Computed values

- gaseous Y(EtCp)2, name: bis(ethylcyclopentadienyl)yttrium: ωB97X-D3(BJ) shortest Y–C bond length (central atom to ligand) 2.604 Å, maximum Y–C distance (central atom to ligand) 2.621 Å, EtCp-Y-EtCp angle 138 degrees
- gaseous YCp2(OiPr): PBE0-D3(BJ) smallest Y-C interatomic distance, central atom to ligand 2.635 Å, longest yttrium-carbon distance from centre to ligand 2.659 Å, Y-O bond length (central atom to ligand) 2.014 Å, q$_{IAO}$ of the central Y 1.30 e, QTAIM atomic charge q(Y) at the central atom 2.04 e